{"formula": "ordered Mg0.4Cd0.6Se", "sg": "I-4m2, no. 119", "xc": "r²SCAN+rVV10 and r²SCAN", "mean longitudinal polar phonon [meV]": 29}
{"formula": "Al2TiO5", "sg": "Cmc21, no. 36", "xc": "DFT (r2SCAN)", "mean longitudinal polar phonon [meV]": 89}
{"formula": "Hf2N2Se", "sg": "P63/mmc, no. 194", "xc": "DFT (r2SCAN)", "mean longitudinal polar phonon [meV]": 56}
{"formula": "CaAgBiS3", "sg": "P21/m, no. 11", "xc": "DFT (r2SCAN)", "mean longitudinal polar phonon [meV]": 29}